First-principles data

BeO (space group P63mc), Au migration by the interstitial mechanism, wurtzite, charge +1 | r²SCAN | migration energy for two-dimensional diffusion in the (0 0 1) plane 1.17 eV | Em (3D, upper bound) 1.32 eV
B1 cadmium oxide, diffusion of interstitial Cd, ion charge: 2, path: the easiest | HSE06 on a learned potential's paths | migration energy 0.04 eV